Simulation summary

1. amorphous As30Se50Te20: r2SCAN with HSE06's shift (remark: a learned potential made the glass; this method failed a lab check: Tauc gap, between like materials) calculated optical gap E_opt from Tauc extrapolation 1.14 eV
2. amorphous S0.62Sb0.38: r2SCAN with HSE06's shift (remark: a learned potential made the glass; this method failed a lab check: Tauc gap, between like materials) calculated optical gap E_opt from Tauc extrapolation 2.03 eV
3. amorphous Sb35Ge17Se48: r2SCAN (remark: a learned potential made the glass) static dielectric constant ε_0 22.3
4. amorphous Zn40In36Sn24 oxide: r2SCAN with HSE06's shift (remark: a learned potential made the glass) refractive index at 633 nm 2.113